{"compound": "triclinic Ni₅Sb₂", "space_group": "No. 2", "system": "Bi_Sb (10-fold site), 1/8 substitution", "method": "rev-vdW-DF2", "electronic density of states near the Fermi level (within about 0.4 eV) [states/eV per atom]": 0.781}
{"compound": "Pt2PdSi4", "space_group": "R-3m", "system": "Ag substituting for Pt, 1 in 8", "method": "r2SCAN+SOC", "electronic density of states near the Fermi level (within about 0.4 eV) [states/eV per atom]": 0.295}
{"compound": "MnCr2WO8", "space_group": "Cmmm", "method": "AM05", "remark": "not the ground state", "electronic density of states near the Fermi level (within about 0.4 eV) [states/eV per atom]": 0.448, "spin polarization near the Fermi level [%]": 50.29, "maximum spin magnetic moment on a single atom [μB]": 3.035}
{"compound": "rhombohedral Sc₃HfAl₈", "space_group": "No. 160", "method": "WC", "electronic density of states near the Fermi level (within about 0.4 eV) [states/eV per atom]": 0.503}
{"compound": "tetragonal Hf₂MoGa₅", "space_group": "No. 139", "method": "GGA-PBEsol", "electronic density of states near the Fermi level (within about 0.4 eV) [states/eV per atom]": 0.495}
{"compound": "cubic Zr₆InBi", "space_group": "No. 200", "method": "r²SCAN", "electronic density of states near the Fermi level (within about 0.4 eV) [states/eV per atom]": 1.179}
{"compound": "Zr8Al2C3N3", "space_group": "P-3m1", "system": "neutral C-on-N antisite (site 1 of 2), 48-atom cell", "method": "r²SCAN", "electronic density of states near the Fermi level (within about 0.4 eV) [states/eV per atom]": 0.259}
{"compound": "tetragonal Rh₂PdSb", "space_group": "No. 139", "system": "Va_Sb (q = 0), supercell of 32 atoms", "method": "r2SCAN+SOC", "electronic density of states near the Fermi level (within about 0.4 eV) [states/eV per atom]": 1.048}
{"compound": "NiAs-type aluminum arsenide", "method": "LAK", "electronic density of states near the Fermi level (within about 0.4 eV) [states/eV per atom]": 0.173}
{"compound": "monoclinic Na₂MgIrO₄", "space_group": "No. 10", "system": "N_O (6-fold site), 1/16 substitution", "method": "HSEsol", "electronic density of states near the Fermi level (within about 0.4 eV) [states/eV per atom]": 0.006, "M_tot per cell [μB]": 5, "maximum spin magnetic moment on a single atom [μB]": 0.736}
{"compound": "MgZr4Cu", "space_group": "P4/mmm", "system": "Al substituting for Mg, 1 in 4", "method": "GGA-PBEsol", "electronic density of states near the Fermi level (within about 0.4 eV) [states/eV per atom]": 0.859}
{"compound": "hexagonal Ti₄SnC₂P", "space_group": "No. 187", "method": "rev-vdW-DF2", "electronic density of states near the Fermi level (within about 0.4 eV) [states/eV per atom]": 0.402}